With B3LYP-D4/C-PCM with no outer waters, we obtain for the aqueous [Zn(C6H5O7)(H2O)3]⁻ ion (octahedral, singlet, ligand bound by 1 alcohol OH and 2 carboxyl O, protonated at coordinated alcohol O; ligand, in any protonation state: citrate) a bond distance from zinc to the nearest carboxyl oxygen of the ligand of 2.059 Å, a longest Zn–O(carboxyl) bond length of 2.076 Å, a bond length from Zn to the ligand's alcohol OH of 2.124 Å, a shortest zinc–water bond length of 2.130 Å and a longest Zn–water bond distance of 2.156 Å.
Calculations on an O atom (bonded to 3 Ga at 1.87 to 2.00 Å) in amorphous Ga2O3 (a-Ga2O3) (defect-free, quenched sample 1) with HSE06 on r2SCAN geometries (remark: such values missed their lab check; a learned potential made the glass) yield a C_Q (e²qQ/h) of ¹⁷O of 4.71 MHz.
With optB88-vdW//rev-vdW-DF2, we obtain for the reaction CH2* → CH* + H* on Ir(111) precovered with 7.8 CH per nm² (1.03 nm² cell) (remark: the same calculation in rev-vdW-DF2 missed its lab check on clean surfaces' barriers; the clean surface's value is doubtful) a transition-state energy relative to that on the clean surface, both referenced to the gas phase of 0.58 eV.
With r2SCAN meta-GGA, we obtain for cleavage through a sheet of As on Cu sites in the (111) plane of Cu (space group Fm-3m) (4.52 As per nm² or 1 per 4 primitive cells of the plane, neutral cell, cut between atomic planes 2.06 Å apart) an ideal work of separation (rigid, fully separated) of 2.274 J/m2.
Calculations on a Ga atom (bonded to 4 O at 1.79 to 1.91 Å) in amorphous InGaZnO4 (cooled at 3 K/ps) (defect-free, quenched sample 7) with HSE06 on r2SCAN geometries (remark: such values missed their lab check; a learned potential made the glass) yield a ⁷¹Ga quadrupole coupling C_Q (eQV_zz/h) of -17.0 MHz.
Calculations on initially bare anatase TiO2(101), after adsorbing 3.4 HBr per nm² (1.16 nm² cell) with HSE06//r2SCAN+rVV10 yield an E_HOMO of the slab's top half (vs. vacuum level) of -7.96 eV and a conduction band minimum of the slab's upper half relative to vacuum of -5.38 eV.
Calculations on the ligand transfer O* + SOCl2 → O-SOCl* + Cl*, which hands Cl to a top Y atom (originally bonded to 5 O) on bare bixbyite-type Y2O3(111) (1.94 nm² cell) with r2SCAN+rVV10 yield a Bader atomic charge of the reacting yttrium atom in the transition-state structure of 2.20 e, a Bader atomic charge of the reacting oxygen atom in the transition-state structure of -1.29 e, a Bader atomic charge of the reacting sulfur atom in the transition-state structure of 1.81 e and a Bader atomic charge of the reacting chlorine atom in the transition-state structure of -0.53 e.
With PBEsol ΔSCF on r2SCAN+rVV10 geometries, we obtain for a C atom (in C8H13HfO; bonded to 3 H and C) of the adsorbed product of the step O-H* + Hf(MeCp)2Me(OMe) → O-Hf(MeCp)Me(OMe)* + MeCpH on OH-terminated m-HfO2(-111) (terminal OH: 2.3 nm⁻², bridging OH: 2.3 nm⁻²) (coverage 0.76 per nm²) (remark: not checked against measurements; the product may have lower forms) a core-level C 1s binding-energy shift (relative to C bonded to 3 H and C in gaseous Hf(MeCp)2Me(OMe)) of -0.34 eV.